Computed values

* MgZnO2 (space group R-3m): DFT-PBEsol energy relative to the Cm structure -3.95 meV/atom
* zinc-blende SiGe: DFT (r2SCAN) energy relative to the Cm structure -12.35 meV/atom
* zinc-blende SiSn: SevenNet-0 (machine-learned potential) energy relative to the Cm structure 21.75 meV/atom
* GaAlAs2 (space group P3m1): AM05 energy relative to the Cm structure 0.23 meV/atom
* 3C-silicon carbide (space group F-43m): Tersoff (force field) energy relative to the Cm structure -469.1 meV/atom
* B2 CuZr: MACE-MPA-0 (machine-learned potential) energy relative to the Cm structure 29.17 meV/atom
* GaAlSb2 (space group P-4m2): DFT-PBEsol energy relative to the Cm structure -5.48 meV/atom
* 4H-zinc sulphide (space group P63mc), initial symmetry P63mc: DFT (LDA) (remark: doubtful: it includes the strain energy of another functional's geometry) energy relative to the Cm structure 0.39 meV/atom
* VNbO4 (space group Cmmm): PET-OMat-S (machine-learned potential) energy relative to the Cm structure -30.84 meV/atom